Calculated properties

rVV10 predicts that zirconium trisulphide (ZrS₃) (P2₁/m, No. 11) (biaxially strained by -2% in the (001) plane) has an E_strained − E_unstrained of 7.706 meV/atom and a mean in-plane normal stress in the tension-positive convention of -2.980 GPa.
rev-vdW-DF2 predicts that MoSeTe (P-6m2) (-1% biaxial strain in the (0001) plane) has an E_strained − E_unstrained of 2.795 meV/atom and a mean in-plane normal stress in the tension-positive convention of -1.887 GPa.
PET-MAD-S 1.6+D3(BJ) (machine-learned potential) predicts that nevskite (bismuth monoselenide) (P3̄m1, No. 164) (under biaxial strain of +1.6% in the (0001) plane, other dimensions fixed) has an E_strained − E_unstrained of 4.338 meV/atom and a mean in-plane normal stress in the tension-positive convention of 1.411 GPa.
DFT (PBE) predicts that Te (Pm-3m) (+1% biaxial strain in the (001) plane) (remark: doubtful) has an E_strained − E_unstrained of 2.062 meV/atom.
PET-MAD-S 1.6 (machine-learned potential) gives AgAl (Pmmn, No. 59) (biaxially strained by +2.4% in the (010) plane) an E_strained − E_unstrained of 7.114 meV/atom and a mean in-plane normal stress in the tension-positive convention of 2.662 GPa.
PBE+D3(BJ) gives alpha-arsenic (uniaxial [11̄00] strain of -1.2%) an E_strained − E_unstrained of 0.993 meV/atom and a longitudinal stress in uniaxial tension (+) or compression (−) of -1.198 GPa.
SevenNet-0 (machine-learned potential) predicts that Nb₂RuIrO₈ (Cmmm, No. 65) (uniaxial [010] strain of +1.5%) has an E_strained − E_unstrained of 2.264 meV/atom and a longitudinal stress in uniaxial tension (+) or compression (−) of 4.104 GPa.
DFT-LDA gives ordered Ge₀.₆₂₅Si₀.₃₇₅ (Cm, No. 8) (under biaxial strain of +3% in the (001) plane, other dimensions fixed) an E_strained − E_unstrained of 21.94 meV/atom and a mean in-plane normal stress in the tension-positive convention of 5.136 GPa.
DFT (PBE) predicts that strontium magnesium tetrafluoride (SrMgF₄) (Cmc2₁, No. 36) (biaxially strained by -2% in the (001) plane) has an E_strained − E_unstrained of 4.329 meV/atom and a mean in-plane normal stress in the tension-positive convention of -2.279 GPa.
DFT (PBEsol) gives CaCu2O4 (I41/a) (-4.5% biaxial strain in the (001) plane, other dimensions held) an E_strained − E_unstrained of 39.65 meV/atom and a mean in-plane normal stress in the tension-positive convention of -13.78 GPa.
PET-OMAD-S (machine-learned potential) predicts that YSc₂AlN₄ (P2/m, No. 10) ([010] axis strained by -4.5%, remaining dimensions unchanged) has an E_strained − E_unstrained of 31.41 meV/atom and a longitudinal stress in uniaxial tension (+) or compression (−) of -20.91 GPa.
SevenNet-l3i5 (machine-learned potential) gives GeCSi₆ (Pm, No. 6) (under biaxial strain of -4.5% in the (001) plane, other dimensions fixed) an E_strained − E_unstrained of 46.18 meV/atom and a mean in-plane normal stress in the tension-positive convention of -9.811 GPa.
DFT (PBEsol) predicts that CaBe₂As₂ (P3̄m1, No. 164) ([0001] axis strained by +2%, remaining dimensions unchanged) has an E_strained − E_unstrained of 2.967 meV/atom and a longitudinal stress in uniaxial tension (+) or compression (−) of 2.821 GPa.
PET-OMat-S (machine-learned potential) gives PtPd₂NiSi₂ (P4̄m2, No. 115) (under biaxial strain of +1.5% in the (100) plane, other dimensions fixed) an E_strained − E_unstrained of 7.332 meV/atom and a mean in-plane normal stress in the tension-positive convention of 4.985 GPa.
MACE-MPA-0 (machine-learned potential) predicts that ordered Ta₀.₅Nb₀.₅WMo (Amm2, No. 38) (biaxially strained by -1.6% in the (100) plane) has an E_strained − E_unstrained of 15.51 meV/atom and a mean in-plane normal stress in the tension-positive convention of -9.519 GPa.
CHGNet 0.3.0+D3(BJ) (machine-learned potential) gives beta-tin(IV) nitride (uniaxial [0001] strain of -4.5%) an E_strained − E_unstrained of 9.734 meV/atom and a longitudinal stress in uniaxial tension (+) or compression (−) of -4.115 GPa.